DFT results

crystal; case; functional; remark; result
H interstitial in amorphous InGaZnO₄; 168-atom sample no. 3; HSE06 (relaxed in HSE06) + transition-state theory with r²SCAN prefactors; "a learned potential made the glass; the activation energy is too high, to judge by measurements"; "log10 of the defect diffusion coefficient in cm²/s for charge state +1 at 100 °C -22.4; log10 of the defect diffusion coefficient in cm²/s for charge state +1 at 200 °C -17.9; log10 of the defect diffusion coefficient in cm²/s for charge state +1 at 300 °C -15.0; log10 of the defect diffusion coefficient in cm²/s for charge state +1 at 400 °C -13.0"
V_O in a-In-Ga-Zn-O (In:Ga:Zn = 1:1:2); mean over samples; HSE06 + transition-state theory with r²SCAN prefactors; "a learned potential made the glass; not checked against measurements"; "log D (base 10, D in cm²/s) at 100 °C with EF pinned at the CBM and trapping in the 0 charge state -19.1; log D (base 10, D in cm²/s) at 200 °C with EF pinned at the CBM and trapping in the 0 charge state -15.2; log D (base 10, D in cm²/s) at 300 °C with EF pinned at the CBM and trapping in the 0 charge state -12.8; log D (base 10, D in cm²/s) at 400 °C with EF pinned at the CBM and trapping in the 0 charge state -11.1"
V_O in a-In-Ga-Zn-O (In:Ga:Zn = 2:1:2); 161-atom sample no. 5; HSE06 (relaxed in HSE06) + transition-state theory with r²SCAN prefactors; "a learned potential made the glass; not checked against measurements; corrected for the glass's own relaxation"; "log10 of the defect diffusion coefficient in cm²/s for charge state +2 at 100 °C -21.9; log10 of the defect diffusion coefficient in cm²/s for charge state +2 at 200 °C -17.9; log10 of the defect diffusion coefficient in cm²/s for charge state +2 at 300 °C -15.3; log10 of the defect diffusion coefficient in cm²/s for charge state +2 at 400 °C -13.4"
V_O in a-In-Ga-Zn-O (In:Ga:Zn = 1:3:2); 168-atom sample no. 3; r²SCAN + transition-state theory; "a learned potential made the glass; not checked against measurements"; "log D (base 10, D in cm²/s) at 100 °C with EF pinned at the CBM and trapping in the 0 charge state -20.3; log D (base 10, D in cm²/s) at 200 °C with EF pinned at the CBM and trapping in the 0 charge state -16.4; log D (base 10, D in cm²/s) at 300 °C with EF pinned at the CBM and trapping in the 0 charge state -13.9; log D (base 10, D in cm²/s) at 400 °C with EF pinned at the CBM and trapping in the 0 charge state -12.2"
an O vacancy in amorphous In-Ga-Zn oxide (In:Ga:Zn = 2:3:1); 174-atom sample no. 2; DD-PBE0 + transition-state theory with r²SCAN prefactors; "a learned potential made the glass; not checked against measurements; the highest saddle's energy is only estimated; corrected for the glass's own relaxation"; "log D (base 10, D in cm²/s) at 100 °C with EF pinned at the CBM and trapping in the 0 charge state -31.3; log D (base 10, D in cm²/s) at 200 °C with EF pinned at the CBM and trapping in the 0 charge state -24.8; log D (base 10, D in cm²/s) at 300 °C with EF pinned at the CBM and trapping in the 0 charge state -20.6; log D (base 10, D in cm²/s) at 400 °C with EF pinned at the CBM and trapping in the 0 charge state -17.7"
V_O in a-In-Ga-Zn-O (In:Ga:Zn = 2:1:3); 162-atom sample no. 7; DD-PBE0 + transition-state theory with r²SCAN prefactors; "a learned potential made the glass; not checked against measurements"; "log10 of the defect diffusion coefficient in cm²/s for charge state +2 at 100 °C -20.4; log10 of the defect diffusion coefficient in cm²/s for charge state +2 at 200 °C -16.3; log10 of the defect diffusion coefficient in cm²/s for charge state +2 at 300 °C -13.6; log10 of the defect diffusion coefficient in cm²/s for charge state +2 at 400 °C -11.8"
oxygen vacancy in amorphous In–Ga–O (In:Ga = 1:1); 180-atom sample no. 3; DD-PBE0 + transition-state theory with r²SCAN prefactors; "a learned potential made the glass; not checked against measurements; the highest saddle's energy is only estimated; corrected for the glass's own relaxation"; "log10 of the defect diffusion coefficient in cm²/s for charge state +2 at 100 °C -24.2; log10 of the defect diffusion coefficient in cm²/s for charge state +2 at 200 °C -19.6; log10 of the defect diffusion coefficient in cm²/s for charge state +2 at 300 °C -16.5; log10 of the defect diffusion coefficient in cm²/s for charge state +2 at 400 °C -14.4"
interstitial H in amorphous In-Ga-Zn oxide (In:Ga:Zn = 1:3:6); 154-atom sample no. 4; r²SCAN + transition-state theory; "a learned potential made the glass; the activation energy is too high, to judge by measurements"; "log10 of the defect diffusion coefficient in cm²/s for charge state +1 at 100 °C -14.2; log10 of the defect diffusion coefficient in cm²/s for charge state +1 at 200 °C -11.5; log10 of the defect diffusion coefficient in cm²/s for charge state +1 at 300 °C -9.8; log10 of the defect diffusion coefficient in cm²/s for charge state +1 at 400 °C -8.6"
V_O in a-In-Ga-Zn-O (In:Ga:Zn = 5:1:6); 162-atom sample no. 2; HISS + transition-state theory with r²SCAN prefactors; "a learned potential made the glass; not checked against measurements; corrected for the glass's own relaxation"; "log D (base 10, D in cm²/s) at 300 °C with EF pinned at the CBM and trapping in the 0 charge state -14.8; log D (base 10, D in cm²/s) at 400 °C with EF pinned at the CBM and trapping in the 0 charge state -12.6"
an O vacancy in amorphous In-Ga-Zn oxide (In:Ga:Zn = 3:1:2); 168-atom sample no. 2; HSE06 (relaxed in HSE06) + transition-state theory with r²SCAN prefactors; "a learned potential made the glass; not checked against measurements"; "log10 of the defect diffusion coefficient in cm²/s for charge state +2 at 100 °C -21.2; log10 of the defect diffusion coefficient in cm²/s for charge state +2 at 200 °C -17.2; log10 of the defect diffusion coefficient in cm²/s for charge state +2 at 300 °C -14.6; log10 of the defect diffusion coefficient in cm²/s for charge state +2 at 400 °C -12.8"
hydrogen interstitial defect in a-In-Ga-O, In/Ga = 1/2; 180-atom sample no. 2; HSE06 (relaxed in HSE06) + transition-state theory with r²SCAN prefactors; "a learned potential made the glass; the activation energy is too high, to judge by measurements"; "log10 of the defect diffusion coefficient in cm²/s for charge state +1 at 100 °C -18.4; log10 of the defect diffusion coefficient in cm²/s for charge state +1 at 200 °C -14.8; log10 of the defect diffusion coefficient in cm²/s for charge state +1 at 300 °C -12.4; log10 of the defect diffusion coefficient in cm²/s for charge state +1 at 400 °C -10.8"
hydrogen interstitial (H_i) in a-In-Ga-Zn-O with In:Ga:Zn = 1:4:1; 174-atom sample no. 4; r²SCAN + transition-state theory; "a learned potential made the glass; the activation energy is too high, to judge by measurements"; "log10 of the defect diffusion coefficient in cm²/s for charge state +1 at 100 °C -22.0; log10 of the defect diffusion coefficient in cm²/s for charge state +1 at 200 °C -17.6; log10 of the defect diffusion coefficient in cm²/s for charge state +1 at 300 °C -14.8; log10 of the defect diffusion coefficient in cm²/s for charge state +1 at 400 °C -12.9"
hydrogen interstitial (H_i) in a-In-Ga-Zn-O with In:Ga:Zn = 4:1:1; 174-atom sample no. 1; HSE06 + transition-state theory with r²SCAN prefactors; "a learned potential made the glass; the activation energy is too high, to judge by measurements"; "log10 of the defect diffusion coefficient in cm²/s for charge state +1 at 100 °C -22.1; log10 of the defect diffusion coefficient in cm²/s for charge state +1 at 200 °C -17.7; log10 of the defect diffusion coefficient in cm²/s for charge state +1 at 300 °C -14.8; log10 of the defect diffusion coefficient in cm²/s for charge state +1 at 400 °C -12.8"
oxygen vacancy in amorphous Ga–Zn–O (Ga:Zn = 2:1); 168-atom sample no. 4; DD-PBE0 + transition-state theory with r²SCAN prefactors; "a learned potential made the glass; not checked against measurements"; "log D (base 10, D in cm²/s) at 100 °C with EF pinned at the CBM and trapping in the 0 charge state -45.1; log D (base 10, D in cm²/s) at 200 °C with EF pinned at the CBM and trapping in the 0 charge state -35.7; log D (base 10, D in cm²/s) at 300 °C with EF pinned at the CBM and trapping in the 0 charge state -29.6; log D (base 10, D in cm²/s) at 400 °C with EF pinned at the CBM and trapping in the 0 charge state -25.2"
oxygen vacancy in amorphous Ga–Zn–O (Ga:Zn = 1:1); 162-atom sample no. 5; r²SCAN + transition-state theory; "a learned potential made the glass; not checked against measurements; a lower path may be missing"; "log10 of the defect diffusion coefficient in cm²/s for charge state +2 at 100 °C -22.5; log10 of the defect diffusion coefficient in cm²/s for charge state +2 at 200 °C -18.1; log10 of the defect diffusion coefficient in cm²/s for charge state +2 at 300 °C -15.2; log10 of the defect diffusion coefficient in cm²/s for charge state +2 at 400 °C -13.2"
hydrogen interstitial (H_i) in a-In-Ga-Zn-O with In:Ga:Zn = 3:2:1; 174-atom sample no. 2; HSE06 (relaxed in HSE06) + transition-state theory with r²SCAN prefactors; "a learned potential made the glass; the activation energy is too high, to judge by measurements"; "log10 of the defect diffusion coefficient in cm²/s for charge state +1 at 100 °C -15.4; log10 of the defect diffusion coefficient in cm²/s for charge state +1 at 200 °C -12.5; log10 of the defect diffusion coefficient in cm²/s for charge state +1 at 300 °C -10.6; log10 of the defect diffusion coefficient in cm²/s for charge state +1 at 400 °C -9.3"